Calculations on the initial uptake of trichloro(cyclopentadienyl)hafnium after the inhibitor acetylacetone (enol) (100 Pa; a full layer wherever it stays) on bare W(110) versus amorphous SiO2 with 4.1 OH per nm² (precursor at 10 Pa) with transition-state theory on rev-vdW-DF2//r²SCAN+rVV10 (no better than guessing on published processes) (remark: this method missed its lab check on sticking probabilities; first steps on ideal surfaces, not a film's selectivity; one patch of a glass that a learned potential made; the limits are for a further step that takes 1 s or no time; the slab has a lower form; this approach missed its lab check on selectivity; uptake on SiO2 may be too low; uptake on W(110) is rough) yield a lower limit of log10 r_uptake(W(110)) − log10 r_uptake(SiO2) at 150 °C of -22.1, a lower limit of log10 r_uptake(W(110)) − log10 r_uptake(SiO2) at 250 °C of -18.4, a lower limit of log10 r_uptake(W(110)) − log10 r_uptake(SiO2) at 350 °C of -17.3, an orders of magnitude by which uptake on W(110) is faster than on SiO2 at 150 °C, upper limit of -19.5, an orders of magnitude by which uptake on W(110) is faster than on SiO2 at 250 °C, upper limit of -15.7 and an orders of magnitude by which uptake on W(110) is faster than on SiO2 at 350 °C, upper limit of -13.0.